Crystal & Symmetry & System & Theory & Remark & Result \\
\hline
third transition state in the aqueous cleavage of the Zr-O bond of Zr(OH)3-OSi(OH)3 (a cluster model of a silicate of Zr) by HF2⁻ & - & 3 further explicit waters, etchant at 1 mol/L, a path on which the metal first binds the new group; at this point: 2 H transfers & B3LYP-D4/C-PCM & - & Zr-O distance (bond to the leaving group) 2.268 Å; magnitude of the imaginary frequency 712 cm-1 \\
bixbyite In$_2$O$_3$ & #206 & vanadium atom occupying an In lattice site, In site with C2 symmetry, charge state +2, free-carrier scattering neglected & HSE06 (partly with r2SCAN force constants) + T-matrix and Boltzmann transport & the same calculation in r2SCAN missed its lab check on dopants that give free carriers; the defect's scattering is probably a little low & lattice thermal conductivity at 300 K (1e17 defects/cm³) 12.8 W/(m K); lattice thermal conductivity at 300 K (1e18 defects/cm³) 12.7 W/(m K); lattice thermal conductivity at 300 K (1e19 defects/cm³) 12.4 W/(m K); lattice thermal conductivity at 300 K (1e20 defects/cm³) 10.4 W/(m K); lattice thermal conductivity at 300 K (1e21 defects/cm³) 6.11 W/(m K) \\
atomic H adsorbed on bare α-Al2O3(1-102) & - & coverage 0.82 per nm² & r2SCAN+rVV10 & not checked against measurements & adsorption energy (negative if bound) -0.79 eV; adsorption energy (against half a free H2 molecule) 1.54 eV \\
EtNH2 adsorbed on bare Ru(0001) & - & molecular adsorbate, areal density 0.99 nm⁻² & vdW-DF2 & the same calculation in r2SCAN+rVV10 missed its lab check & adsorption energy (negative if bound) -1.09 eV \\
NH3 adsorbed on α-quartz SiO2(10-10) with 7.6 vicinal silanols per nm² & - & coverage 0.76 per nm², intact & CCSD(T)-corrected RPA+rSE//r2SCAN+rVV10 & this method missed its lab check & adsorption energy (negative if bound) -0.66 eV \\
amorphous InGaZnO4 (cooled at 270 K/ps) & - & Zn atom (neighbours O at 1.95, 1.97 and 1.98 Å; nearest metal Zn at 2.69 Å; 1.92 Å from the defect) at an O vacancy (charge +1; the missing O was bonded to 2 In and 2 Zn; nearest metals Zn at 1.9 Å, In at 2.2 Å, In at 2.3 Å, Zn at 2.5 Å and Zn at 3.2 Å) & LAK on r2SCAN geometries & a learned potential made the glass; this form is never the stable one in HSE06 & net s spin on the atom (in its PAW sphere) 0.031 electrons; net p spin on the atom (in its PAW sphere) 0.033 electrons; net d spin on the atom (in its PAW sphere) 0.007 electrons \\
the gas-phase dissociative electron attachment e⁻ + InCl3(PH3) → InCl2(PH3) + Cl⁻ & - & - & B2GP-PLYP-D3(BJ)//ωB97X-D3(BJ) & not checked against measurements & thermochemical threshold energy at 0 K 0.38 eV \\
second transition state (TS2) in the mechanism by which HF cleaves the Mo–O bond of MoO$_2$(OH)-OMoO$_2$OH (a cluster representing MoO$_3$) in water & - & 3 further explicit waters, etchant at 1 mol/L, a path on which the metal first binds the new group; at this point: Mo-O breaks & ωB97M-V/SMD//B3LYP-D4 & - & Mo-O Wiberg bond order (bond to the leaving group) 0.05; intrinsic atomic orbital charge on the central Mo 1.95 e; intrinsic atomic orbital charge on the leaving O -0.69 e \\
diamond cubic Si & Fd-3m & Ag on Si's site, charge -2, spin 1/2, about C1 symmetry, nucleus: Si with 4 Si at 2.36 to 2.37 Å, 7.64 Å from the atom with the most spin & DD-PBE0 on HSE06 geometries & - & net spin on the atom (in its Voronoi cell) 0.029 electrons \\
anatase O$_2$Ti & #141 & Ag atom occupying a Ti lattice site & r2SCAN with HSE06 band edges & less sure for a partly filled d or f shell; the host's gap is unsure & transition level above valence band (-1/-2) 2.00 eV; transition level below conduction band (-1/-2) 1.64 eV; transition level above valence band (-2/-3) 2.74 eV; transition level below conduction band (-2/-3) 0.90 eV \\
aqueous-phase conversion of [Bi(H$_2$O)$_8$]³⁺ to [Bi(CH$_3$N$_5$)(OH)(H$_2$O)$_4$]²⁺ by uptake of CH$_2$N$_5$⁻ and loss of 3 H$_2$O & - & ligand, in any protonation state: 5-aminotetrazolate & ωB97M-V/SMD//B3LYP-D4 with 12 explicit outer waters & this method missed its lab check; the method's mean absolute error on like measurements is 1.8 log units & log10 of the binding constant at 25 °C 4.3; standard Gibbs energy of reaction at 25 °C -24.4 kJ/mol \\
SiClI$_3$* on Si-terminated HfSi(210) (cell axes b < c < a) & - & - & RPBE//rev-vdW-DF2 & the same calculation in rev-vdW-DF2 missed its lab check; an adsorbate has partly split; a pose with a barely broken bond is lower; some starts fell apart, so it may be short-lived & adsorption energy (negative if bound) -1.02 eV; formation energy (against HCl(g), SiH4(g), HI(g) and H2(g)) -3.42 eV \\
amorphous HfO2 with 6.7 OH per nm² & - & N atom (in C11H24HfN3; bonded to 2 C and Hf; one of 2 alike) of reacted HfCp(NMe2)3 (split into C9H17HfN2 (on O) and C2H7N (with H from the slab, with no bond to the surface)), coverage 0.84 per nm² & r2SCAN ΔSCF on r2SCAN+rVV10 geometries & not checked against measurements; one small patch, and a learned potential made the glass; other products may be lower & core-level N 1s binding-energy shift (relative to N bonded to 2 C and Hf in gaseous HfCp(NMe2)3) -1.64 eV; initial-state part of the N 1s shift (relative to N bonded to 2 C and Hf in gaseous HfCp(NMe2)3) -0.85 eV; final-state (screening) part of the N 1s shift (relative to N bonded to 2 C and Hf in gaseous HfCp(NMe2)3) -0.79 eV \\
amorphous In-Ga-Zn oxide (In:Ga:Zn = 4:2:3) & - & O atom (bonded to 3 In and 1 Zn; 2.98 Å from the defect) at an O vacancy holding one H (charge +1; as H on metal; the missing O was bonded to 3 In; nearest metals In at 2.1 Å, In at 2.2 Å, In at 2.4 Å, In at 3.1 Å and In at 3.2 Å) & r²SCAN & such values missed their lab check; a learned potential made the glass; the sign means little, as η is near 1 & quadrupole coupling C_Q of ¹⁷O 2.52 MHz; field-gradient asymmetry η 0.96 \\
the reaction Mo(EtCp)2* → Mo(cyclo[C(CH2CH2)CHCHCHCH])(EtCp)* + H* on Mo(110) & - & - & harmonic transition-state theory on r2SCAN+rVV10//rev-vdW-DF2 & the same calculation in rev-vdW-DF2 missed its lab check on barriers & log10 of the forward rate constant in s⁻¹ (200 °C) 5.6; log10 of the forward rate constant in s⁻¹ (300 °C) 6.8; log10 of the forward rate constant in s⁻¹ (400 °C) 7.7; log10 of the backward rate constant in s⁻¹ (300 °C, per site at unit coverages) 1.4 \\
an O vacancy with added 2 F near the interface of amorphous HfO2 on amorphous InGaZn4O7 & - & 0.6 Å into the amorphous InGaZn4O7 from interface 1 & HISS & one site in one model; not checked against measurements & binding energy (positive if bound) relative to 2 free F atoms (charge 0 before and after) 10.60 eV \\
amorphous multicomponent oxide with In, Ga and Zn cations in a mole ratio of 1:3:6 & - & O atom (neighbours Ga at 1.87 Å (which has 5 O), Zn at 1.94 Å (4 O), Zn at 2.02 Å (5 O), Zn at 2.33 Å (5 O); 2.52 Å from the defect) at interstitial H (charge 0; as H on metal; nearest metals Zn at 1.8 Å, Zn at 1.8 Å, Zn at 2.1 Å, Zn at 2.4 Å and Ga at 3.0 Å) & r²SCAN & a learned potential made the glass; the structure isn't a minimum in HSE06; this form is never the stable one in HSE06 & net s spin on the atom (in its PAW sphere) 0.002 electrons; net p spin on the atom (in its PAW sphere) 0.085 electrons \\
gas-phase reaction RuCpEt(CO)2 + H2 → RuCpH(CO)2 + C2H6 & - & - & transition-state theory on ωB97M(2)//PBE0-D3(BJ) & not checked against measurements; oxidative addition wasn't searched & log10 of the rate per molecule in s⁻¹ under 100 Pa of the co-reactant (200 °C) -19.0; log10 of the rate per molecule in s⁻¹ under 100 Pa of the co-reactant (300 °C) -14.9; log10 of the rate per molecule in s⁻¹ under 100 Pa of the co-reactant (400 °C) -12.1 \\
one Nb atom on free-standing graphene with a six-atom hole (one ring) & - & - & r2SCAN+rVV10 & not checked against measurements; the atom falls into the opening, which then holds it; leaving the opening costs more & barrier to pass through the sheet from where it lands 0.00 eV \\
Σ9 (111)/(-1-15)[1-10] asymmetric tilt grain boundary in CsCl-type NiAl & - & - & RPBE & not checked against measurements & grain boundary energy 0.887 J/m² \\
gas-phase dissociation SiH2(nBu)⁻ → SiH(nBu)⁻ + H & - & - & ωB97M-V//ωB97X-D3(BJ) & not checked against measurements & dissociation energy at 0 K 3.39 eV \\
the reaction Al(CH3)Cl* → AlCl* + CH3* on Al/Co-terminated CoAl(110) & - & - & RPBE//rev-vdW-DF2 & - & activation barrier from the adsorbed reactant 0.37 eV \\
an O vacancy in amorphous In-Ga-Zn oxide (In:Ga:Zn = 2:1:3) & - & Fermi level at the conduction band minimum, against ½O2 & DD-PBE0 & a learned potential made the glass; not checked against measurements; some of its traps are shallow in r2SCAN, and may ionise in a larger cell & standard deviation over sites of the formation energy (charge 0) 0.39 eV \\
gas-phase dissociative ionization e⁻ + BCl3(NHMe2) → BCl3 + HNMe2⁺ + 2 e⁻ & - & - & CCSD(T)//ωB97X-D3(BJ) & not checked against measurements & thermochemical threshold energy at 0 K 9.73 eV \\